First-principles data

orthorhombic Ni2Si (Pnma, #62), at T = 600 K by r²SCAN → median mean free path of heat-carrying phonons 4.8 nm, v_median of heat-carrying phonons 2.8 km s⁻¹, median phonon scattering time for heat-carrying modes 1.6 ps
monoclinic ZrCaK2Se4 (P2/m, #10), at T = 300 K by r²SCAN+rVV10 → median mean free path of heat-carrying phonons 13 nm, v_median of heat-carrying phonons 2.0 km s⁻¹, median phonon scattering time for heat-carrying modes 6.5 ps
TiO2(B), at T = 600 K by r²SCAN → median mean free path of heat-carrying phonons 17 nm, v_median of heat-carrying phonons 3.8 km s⁻¹, median phonon scattering time for heat-carrying modes 3.3 ps
monoclinic MoGdN3 (C2/c, #15), at T = 300 K by r²SCAN → median mean free path of heat-carrying phonons 32 nm, v_median of heat-carrying phonons 2.5 km s⁻¹, median phonon scattering time for heat-carrying modes 12 ps